Computed values

Q: What does r²SCAN+rVV10 give for Ba2MnPt3Sb4 (P-4m2)?
A: The n(Sb 5s) per atom summed over filled states is 1.7, the antimony 5s band centre (filled states only, Fermi level at zero) is -9.72 eV, the n(Sb 5p) per atom summed over filled states is 3.8 and the antimony 5p band centre (filled states only, Fermi level at zero) is -3.45 eV.